DFT results

formula	symmetry	functional	mean atomic volume [Å³/atom]
LiEuF3	Pm-3m	DFT (r2SCAN)	11
Ba6Sr10Ca	P-31m	DFT (r2SCAN)	60
DyPdGa	Pnma	DFT (r2SCAN)	19
SrMn4Sb12	Im-3	DFT (r2SCAN)	26
Sc3O2Se2	C2/m	DFT (r2SCAN)	17
Ba3LaBi2O9	P-3m1	DFT (r2SCAN)	17
MnRhPtGa	Pmmm	DFT (r2SCAN)	14
YCoP	I41md	DFT (r2SCAN)	17
Sr2Cu3AgP4	P-4m2	DFT (r2SCAN)	18
MgFe2Al9	P6/mmm	DFT (r2SCAN)	16
Rh2B	Fdd2	DFT (r2SCAN)	12
Ba3Ag2Ge2	C2/m	DFT (r2SCAN)	32